According to r2SCAN+D3(BJ), Ta3TiV2Cu2 (Pmm2) has a density of states within about 0.4 eV of the Fermi level of 0.933 states/eV per atom, a spin polarisation near the Fermi level of 12.46 %, a largest spin moment on one atom of 0.688 μB and an energy of mixing from Ti2VCu and Ta2VCu in the P42/mmc structure of -14.47 meV/atom.
At the PBEsol level, HfVGe (P4/nmm) shows a density of states within about 0.4 eV of the Fermi level of 0.452 states/eV per atom.
According to HSE06, Ti2CuZn (Cmmm) has a density of states within about 0.4 eV of the Fermi level of 0.466 states/eV per atom, a spin polarisation near the Fermi level of -0.28 %, a highest zone-centre vibration of the computed cell of 252.8 cm⁻¹ and a largest spin moment on one atom of 0.822 μB.
At the MS-B86bl level, IrAsO4 (I4_1md) shows a density of states within about 0.4 eV of the Fermi level of 0.339 states/eV per atom, a spin polarisation near the Fermi level of -14.54 % and a largest spin moment on one atom of 0.152 μB.
At the vdW-DF3-opt1 level, IrSn2 (Fm-3m) shows a density of states within about 0.4 eV of the Fermi level of 0.445 states/eV per atom.
According to BLYP, Nb5Co (P4/mmm) has a density of states within about 0.4 eV of the Fermi level of 1.144 states/eV per atom.
At the HSE06 level, Nb2Ni2SiGe (Imma) (remark: doubtful: the k-mesh, or the interpolation on it, may be too coarse) shows a density of states within about 0.4 eV of the Fermi level of 0.548 states/eV per atom.
According to LDA (VWN), V5Cr3 (R32) has a density of states within about 0.4 eV of the Fermi level of 1.228 states/eV per atom.
According to HSE06, LaHgHfP3 (P2_1/m) (keeping the LaHgHfAs3 lattice) has a density of states within about 0.4 eV of the Fermi level of 0.127 states/eV per atom.
At the PBEsol+SOC level, FeTl3 (P4_2/mnm) shows a density of states within about 0.4 eV of the Fermi level of 0.612 states/eV per atom, a largest spin moment on one atom of 2.515 μB and a largest orbital moment on one atom, in size of 0.125 μB.
At the rVV10 level, TiSn3S6Te2 (P3m1) (ε_[11-20] = -1.5%, uniaxial) shows a density of states within about 0.4 eV of the Fermi level of 0.339 states/eV per atom, an energy relative to the unstrained cell of 1.278 meV/atom and a uniaxial stress, positive in tension of -1.173 GPa.
At the HSE06 level, Sr2Pt2Si5Ge (Amm2) shows a density of states within about 0.4 eV of the Fermi level of 0.254 states/eV per atom and an energy of mixing from SrPtGe3 and SrPtSi3 in the I4mm structure of 0.661 meV/atom.
At the PBEsol level, In2Ga5P3Bi4 (R3m) shows a density of states within about 0.4 eV of the Fermi level of 0.102 states/eV per atom.
At the r²SCAN level, TaNb5N6 (P-6) shows a density of states within about 0.4 eV of the Fermi level of 0.148 states/eV per atom, a highest zone-centre vibration of the computed cell of 675.5 cm⁻¹ and an energy of mixing from TaN and NbN in the P-62m structure of -3.354 meV/atom.
At the rVV10 level, Ba2La2AsP (Imma) shows a density of states within about 0.4 eV of the Fermi level of 1.028 states/eV per atom.
At the LDA level, NiGa2Se4 (I-42m) shows a density of states within about 0.4 eV of the Fermi level of 0.761 states/eV per atom and a largest spin moment on one atom of 0.000 μB.
According to r2SCAN-L, Ti3RuCd2 (P4/mmm) has a density of states within about 0.4 eV of the Fermi level of 0.782 states/eV per atom, a spin polarisation near the Fermi level of -3.19 % and a largest spin moment on one atom of 0.741 μB.
According to WC, YHfIr2 (P4/mmm) has a density of states within about 0.4 eV of the Fermi level of 0.660 states/eV per atom.
According to LDA, NiRu3Cu8 (P-3m1) (keeping the Co3NiCu8 lattice) has a density of states within about 0.4 eV of the Fermi level of 0.668 states/eV per atom.
At the BEEF-vdW level, Ta2CSeTe (Cm) shows a density of states within about 0.4 eV of the Fermi level of 0.218 states/eV per atom.
At the vdW-DF-cx level, Nb3WO8 (Pm-3m) (ε_[111] = +2.4%, uniaxial) shows a density of states within about 0.4 eV of the Fermi level of 1.064 states/eV per atom, an energy relative to the unstrained cell of 2.343 meV/atom and a uniaxial stress, positive in tension of 3.839 GPa.
According to r²SCAN, Heusler VCo2Ga has a density of states within about 0.4 eV of the Fermi level of 0.364 states/eV per atom, a spin polarisation near the Fermi level of 75.48 % and a largest spin moment on one atom of 1.111 μB.
According to r²SCAN, Sr6Ir3Zn2Cd (Cm) has a density of states within about 0.4 eV of the Fermi level of 0.572 states/eV per atom, a shear modulus (Hill average) of 9.40 GPa, a Young's modulus (Hill average) of 25.13 GPa, a highest zone-centre vibration of the computed cell of 210.7 cm⁻¹, a Poisson's ratio (Hill average) of 0.337 and a longitudinal speed of sound in a polycrystal of 2.633 km/s.
At the LDA level, ZrSn3S6Te2 (P3m1) shows a density of states within about 0.4 eV of the Fermi level of 0.238 states/eV per atom.
According to LDA+U, LaGdCo6B4 (P6/mmm) has a density of states within about 0.4 eV of the Fermi level of 0.588 states/eV per atom, a spin polarisation near the Fermi level of 2.68 %, a largest spin moment on one atom of 6.904 μB and an energy of mixing from GdCo3B2 and LaCo3B2 in the P6/mmm structure of 7.026 meV/atom.
According to HSE06, Hf2ZrTi3N6 (C2/m) (-1.6% uniaxial strain along [100]) has a density of states within about 0.4 eV of the Fermi level of 0.311 states/eV per atom, an energy relative to the unstrained cell of 3.350 meV/atom and a uniaxial stress, positive in tension of -6.766 GPa.
According to r2SCAN+D3(BJ)-ATM+SOC, ordered TiGe0.5Si1.5 (P4/nmm) has a density of states within about 0.4 eV of the Fermi level of 0.707 states/eV per atom.
According to r2SCAN+rVV10, Al2In3NAs4 (Cm) has a density of states within about 0.4 eV of the Fermi level of 0.032 states/eV per atom and an energy of mixing from In5NAs4 and Al5NAs4 in the Imm2 structure of -9.583 meV/atom.
According to r²SCAN, LaSi3Ge2 (Imm2) has a density of states within about 0.4 eV of the Fermi level of 0.415 states/eV per atom, a highest zone-centre vibration of the computed cell of 329.6 cm⁻¹ and an energy of mixing from LaGe5 and LaSi5 in the Immm structure of 33.50 meV/atom.
According to TM, silver(II) sulfate (P-1) (under biaxial strain of -1.5% in the (010) plane) has a density of states within about 0.4 eV of the Fermi level of 0.322 states/eV per atom.
According to HISS, Au3Sn6BiSb2 (C2/m) has a density of states within about 0.4 eV of the Fermi level of 0.375 states/eV per atom and an energy of mixing from AuSn2Sb and AuSn2Bi in the R-3m structure of 0.438 meV/atom.
According to r²SCAN, Ni2PtTe6 (R-3) has a density of states within about 0.4 eV of the Fermi level of 0.473 states/eV per atom, a shear modulus (Hill average) of 21.67 GPa, a Young's modulus (Hill average) of 55.93 GPa, a highest zone-centre vibration of the computed cell of 220.6 cm⁻¹, an energy of mixing from PtTe2 and NiTe2 in the P-3m1 structure of 3.988 meV/atom and a Poisson's ratio (Hill average) of 0.291.